Computed values

With DFT-r2SCAN, we obtain for hexagonal indium nitride [P-6m2] a mass per unit volume of 8.148 g/cm3, an average nearest-neighbor distance ⟨d_NN⟩ of 2.365 Å, a cell parameter a of 3.222 Å, a length of lattice vector c of 2.921 Å and a mean In-site bond distance (CN = 6) of 2.365 Å. Experiment gives InN (P63mc) a density of 6.8 g/cm³ (298 K). Calculations on Rb2HfCl6 [R-3] with DFT-r2SCAN yield a volume of 29.4 Å3/atom. With MACE-MPA-0 (machine-learned potential), we obtain for tetragonal CaAgMgSi2 [I-4m2] a lowest zone-center optical phonon frequency (negative if imaginary) of 91.70 cm⁻¹. Calculations on monoclinic BaSr7Si16 [Pm] with DFT-PBEsol yield a heat of formation of -0.36 eV per atom. With WC, we obtain for cubic MgNiCuZn [F-43m] a near-Fermi-level density of states (DOS, window half-width ≈ 0.2 eV) of 0.411 states/eV per atom and an average Fermi velocity of 7.951 10⁵ m/s. Calculations on InSnBi [F-43m] (on the lattice of AgSnBi) with DFT (LDA) yield a near-Fermi-level density of states (DOS, window half-width ≈ 0.2 eV) of 0.563 states/eV per atom and an average Fermi velocity of 11.24 10⁵ m/s. Calculations on Cs2KLaF6 [Fm-3m] with DFT-r2SCAN yield a calculated E_g (direct) of 6.989 eV. Calculations on triclinic ZnIn3AsS4 [P1] with PET-OMAD-S (machine-learned potential) yield a K_0 of 28 GPa.